a 4-atom Sn cluster on Si(111), with one H on each top Si atom, lowest form found, unreacted with the surface by PBEsol (remark: the same calculation in r2SCAN+rVV10 missed its lab check; rests on an intact structure that is metastable against reacting with the surface; the program warned about an electronic state; the flat form isn't level) → cluster binding energy per atom with respect to atoms in vacuum (> 0 if bound) 2.58 eV
adsorbed Sb cluster of size n = 4 on an isolated MoS2 monolayer with a 1/16 fraction of S vacancies in its top S plane, best structure from the search, no reaction with the substrate by PBEsol (remark: the same calculation in r2SCAN+rVV10 missed its lab check; a cluster changed between flat and heaped in this method; the flat form isn't level) → cluster binding energy per atom with respect to atoms in vacuum (> 0 if bound) 2.93 eV